Q: What does r2SCAN give for Li₄Co₃IrTe₈ (R-3m, #166)?
A: The theoretical density is 5.611 g/cm³, the avg. NN distance rNN is 2.612 Å, the a-axis lattice constant is 7.813 Å, the c-axis length is 23.81 Å and the mean distance between the lithium site and the 2 closest atoms is 2.656 Å.

Q: What does PBEsol give for SmCoGe (P4/nmm, #129)?
A: The theoretical density is 8.449 g/cm³, the avg. NN distance rNN is 2.573 Å, the a-axis lattice constant is 3.974 Å, the c-axis length is 7.018 Å and the mean distance between the cobalt site and the 4 closest atoms is 2.358 Å.